Simulation summary

Within DFT-r2SCAN, Ti2VN2 (No. 71) is found to have a net magnetic moment of 0.00 μB per atom.
NaV3O7 (No. 62) was studied in DFT-HSE06, where its computed band gap equals 2.38 eV.
Within r2SCAN+rVV10, LiCaBi (No. 62) is found to have an elongation of the equilibrium shape of 1.05, a flatness of the equilibrium shape of 1.01, a share of the equilibrium shape on its main form of face of 23 %, a mean surface energy of the equilibrium shape of 0.776 J/m², a formation energy of a 5 nm particle of -0.812 eV per atom and a sphericity of the equilibrium shape of 0.95.
Within DFT-r2SCAN, CaIrSi2 (No. 63) is found to have a formation energy of -0.80 eV per atom.